PBEsol gives VRu5Co4 (#123) a density of electronic states g(E) within roughly 0.2 eV on either side of the Fermi level of 1.377 states/eV per atom, a spin polarization near the Fermi level of -37.85 % and a maximum local spin moment of 1.364 μB.